first transition state in the aqueous cleavage of the In-O bond of In(OH)2(H2O)-OZn(OH)(H2O)2 (a cluster model of an oxide of In, Ga, Zn or Sn, such as IGZO or ITO) by HCl, 3 further explicit waters, etchant at 1 mol/L, its parts already together, a path on which the metal first binds the new group; at this point: In-Cl forms by ωB97M-V/SMD//B3LYP-D4 → Wiberg bond order (WBO) of the indium–oxygen bond to the leaving group 0.43, IAO charge on the central In atom 1.55 e, IAO atomic charge on the departing O atom -1.03 e, Wiberg bond index (WBI) for the incipient In–Cl bond 0.15
first intermediate in the aqueous cleavage of the In-O bond of [In(OH)3-OSi(OH)3]⁻ (a cluster model of a silicate of In) by F⁻, 3 further explicit waters, etchant at 1 mol/L, a path on which the metal first binds the new group; at this point: with the bond whole and a new group other than water on the metal by ωB97M-V/SMD//B3LYP-D4 (remark: continuum solvation is poor at so high a charge) → Wiberg bond order (WBO) of the indium–oxygen bond to the leaving group 0.41, IAO charge on the central In atom 1.55 e, IAO atomic charge on the departing O atom -1.07 e, WBI of the newly formed In–F bond 0.34
the fourth transition state in the aqueous cleavage of the In-O bond of In(OH)2(H2O)-OZn(OH)(H2O)2 (a cluster model of an oxide of In, Ga, Zn or Sn, such as IGZO or ITO) by H2O2 (keeping its O-O bond), 3 further explicit waters, etchant at 1 mol/L, a path on which the metal first binds the new group; at this point: In-O breaks by ωB97M-V/SMD//B3LYP-D4 → Wiberg bond order (WBO) of the indium–oxygen bond to the leaving group 0.06, IAO charge on the central In atom 1.60 e, IAO atomic charge on the departing O atom -0.84 e
intermediate for In-O bond breaking in aqueous HF etching of In<sub>2</sub>O<sub>3</sub> (cluster model InF<sub>2</sub>(H<sub>2</sub>O)-OIn(OH)<sub>2</sub>(H<sub>2</sub>O)), 3 further explicit waters, etchant at 1 mol/L, a path on which the metal first binds the new group; at this point: with the bond whole and a new group other than water on the metal by ωB97M-V/SMD//B3LYP-D4 → Wiberg bond order (WBO) of the indium–oxygen bond to the leaving group 0.37, IAO charge on the central In atom 1.65 e, IAO atomic charge on the departing O atom -0.90 e
first transition state in the aqueous cleavage of the In-O bond of In(OH)2(H2O)-OGa(OH)2(H2O) (a cluster model of an oxide of In, Ga, Zn or Sn, such as IGZO or ITO) by HF, 3 further explicit waters, etchant at 1 mol/L, a path on which the metal first binds the new group; at this point: In-F forms and In-O breaks by ωB97M-V/SMD//B3LYP-D4 → Wiberg bond order (WBO) of the indium–oxygen bond to the leaving group 0.36, IAO charge on the central In atom 1.59 e, IAO atomic charge on the departing O atom -0.85 e, Wiberg bond index (WBI) for the incipient In–F bond 0.15
second transition state in the aqueous cleavage of the In-O bond of In(OH)2(H2O)-OGa(OH)2(H2O) (a cluster model of an oxide of In, Ga, Zn or Sn, such as IGZO or ITO) by HCl, 3 further explicit waters, etchant at 1 mol/L, its parts already together, a path on which the metal first binds the new group; at this point: In-O breaks by ωB97M-V/SMD//B3LYP-D4 → Wiberg bond order (WBO) of the indium–oxygen bond to the leaving group 0.07, IAO charge on the central In atom 1.48 e, IAO atomic charge on the departing O atom -0.88 e
intermediate in the aqueous cleavage of the In-O bond of In(OH)2(H2O)-OZn(OH)(H2O)2 (a cluster model of an oxide of In, Ga, Zn or Sn, such as IGZO or ITO) by F⁻, 3 further explicit waters, etchant at 1 mol/L, a path on which the metal first binds the new group; at this point: with the bond whole and a new group other than water on the metal by ωB97M-V/SMD//B3LYP-D4 → Wiberg bond order (WBO) of the indium–oxygen bond to the leaving group 0.42, IAO charge on the central In atom 1.56 e, IAO atomic charge on the departing O atom -1.05 e, WBI of the newly formed In–F bond 0.31